Calculated properties

- Pb$_{2}$CdAs$_{2}$ (Cmc2$_{1}$), [100], [001] shear strain component = +3%: PET-OMat-S (machine-learned potential) strain energy E$_{s}$ 1.144 meV/atom, tangential stress 0.404 GPa
- FeMoPBi (P3m1), [0001], [1-100] shear strain component = +1.12%: LDA (remark: doubtful) strain energy E$_{s}$ 0.607 meV/atom, tangential stress 1.090 GPa
- HfZrSe4 (C2/m), -2% uniaxial strain along [100]: PBE+D3(BJ) strain energy E$_{s}$ 1.377 meV/atom, tension-positive uniaxial stress -0.905 GPa
- KNi2Se2 (I4/mmm), +1% biaxial strain in the (001) plane: PET-MAD-S 1.6 (machine-learned potential) strain energy E$_{s}$ 0.649 meV/atom, average in-plane stress (tensile positive) 0.508 GPa
- Fe$_{5}$Ni$_{3}$ (C222), (001) biaxial strain, ε = +2%: EAM (force field) (remark: doubtful: it relaxed to a cell whose proportions differ from the given one's by over 8%) strain energy E$_{s}$ 14.12 meV/atom, average in-plane stress (tensile positive) 9.507 GPa
- TaMoCo2 (Cmmm), +2.4% shear strain between [001] and [100]: revTPSS strain energy E$_{s}$ 0.703 meV/atom, tangential stress 0.687 GPa
- ordered Ta$_{0.5}$Nb$_{0.5}$O$_{2}$ (Pmmm), [010] axis strained uniaxially by -1.2%: r²SCAN (remark: doubtful) strain energy E$_{s}$ 2.664 meV/atom
- ordered PbS$_{0.6}$Te$_{0.4}$ (I4/mmm), (110) biaxial strain, ε = +1.5%: rev-vdW-DF2 strain energy E$_{s}$ 4.999 meV/atom, average in-plane stress (tensile positive) 1.641 GPa